First-principles data

r2SCAN meta-GGA predicts that Ga diffusion via vacancies in Ti2AlC (P6_3/mmc, hexagonal) (substitutional on the Al site, paired with V_Al) has a magnetic moment of Ga (at the transition state) of 0 μB, a relaxation volume (at the transition state) of 0.9 Å³, a shortest Ga-Ti distance (at the transition state) of 2.86 Å and a shortest Ga-Al distance (at the transition state) of 3.04 Å.